Calculated properties

Crystal & Space group & Method & Calculated band gap [eV] \\
\hline
Cd2 Cl3 P3 Zr2 & C2/m, no. 12 & r2SCAN meta-GGA & 1.05 \\